First-principles data

Task: estimate the r2SCAN result for L12 NbRu3 (Pm-3m).
Answer: colour CIELAB (L*) 82, colour CIELAB (a*) 0.00, colour CIELAB (b*) -9 and colour CIELAB (C*) 9